Simulation summary

Compound & Case & Functional & Remark & Bader charge of Si (ground state) [e] & Bader charge of Si (with the core hole, counting its charge) [e] & Adsorbate's gain of Bader electrons with the core hole (which overstates the charge transfer) \\
\hline
α-cristobalite SiO$_2$(101) surface with 4.9 single silanol groups per nm² & Si atom (in H5HfO3Si; bonded to 3 H and O) of the adsorbed product of the step Hf-O-H* + SiH3(NiPr2) → Hf-O-SiH3* + HNiPr2 (earlier: HfCl4 binds at O-H and loses Cl as HCl, then H2O replaces the grafted group's Cl with OH, releasing HCl (three times)), coverage 0.61 per nm² & r2SCAN on r2SCAN+rVV10 geometries & the product may have lower forms & 2.78 & 2.20 & 0.10 \\